Simulation summary

We ran DFT (r2SCAN) on monoclinic Zr2Ti2C3(31-1) surface (C2/m) and found that its vacuum work function is 3.6 eV.